| formula | space group | system | method | result |
|---|---|---|---|---|
| orthorhombic caesium peroxide (CsO) | #71 | ε_[001] = +2%, uniaxial | WC | computed lowest direct band-gap energy E_dir 1.887 eV |
| orthorhombic Co₃PdB₂ | #42 | - | RPBE | average DOS within approximately ±0.2 eV of the Fermi level 1.148 states/eV per atom; spin polarisation in the vicinity of the Fermi level -57.76 %; largest atomic spin magnetic moment 1.047 μB |